Within LDA, Zr2MgIn (Pmmm, no. 47) is found to have an electronic density of states near the Fermi level (within about 0.2 eV) of 0.770 states/eV per atom and a mean carrier speed at the Fermi energy of 3.550 10⁵ m/s.
RhAl5 (P-62m) was studied in PBEsol, where its electronic density of states near the Fermi level (within about 0.2 eV) equals 0.553 states/eV per atom, its Drude ħω_p (rms average over x, y and z) equals 5.529 eV, its intraband plasma frequency ω_p (E ∥ ab) equals 5.823 eV, its orientation-averaged ρλ product equals 9.608 10⁻¹⁶ Ω m², its basal-plane ρλ equals 8.518 10⁻¹⁶ Ω m² and its ρ_0λ along c equals 12.91 10⁻¹⁶ Ω m².
Within MS1, Sc6Al2CN (Fm-3m, no. 225) (+1.2% uniaxial deformation along [111]) is found to have an electronic density of states near the Fermi level (within about 0.2 eV) of 0.324 states/eV per atom, an energy difference ΔE with respect to the unstrained lattice of 1.272 meV per atom and a σ (uniaxial, tension positive) of 2.286 GPa.
FePt2Ni (P4/mmm, no. 123) (-0.75% uniaxial deformation along [001]) was studied in rev-vdW-DF2, where its electronic density of states near the Fermi level (within about 0.2 eV) equals 0.954 states/eV per atom, its mean carrier speed at the Fermi energy equals 3.042 10⁵ m/s, its spin polarization P close to the Fermi level equals -56.67 %, its largest local spin magnetic moment μ_spin equals 3.088 μB, its energy difference ΔE with respect to the unstrained lattice equals 0.422 meV per atom and its σ (uniaxial, tension positive) equals -1.270 GPa.
Within rMS-RPBEl, HfScIn (P4/nmm, no. 129) is found to have an electronic density of states near the Fermi level (within about 0.2 eV) of 0.896 states/eV per atom.
Sc3RhAl3Si2 (P-62m, no. 189) was studied in r2SCAN, where its electronic density of states near the Fermi level (within about 0.2 eV) equals 0.323 states/eV per atom.
In2Ga2N3Sb (R3m, no. 160) was studied in v2-sregTM, where its electronic density of states near the Fermi level (within about 0.2 eV) equals 0.133 states/eV per atom.
La2PtPd (Fm-3m) was studied in HSE06, where its electronic density of states near the Fermi level (within about 0.2 eV) equals 0.557 states/eV per atom and its mean carrier speed at the Fermi energy equals 6.714 10⁵ m/s.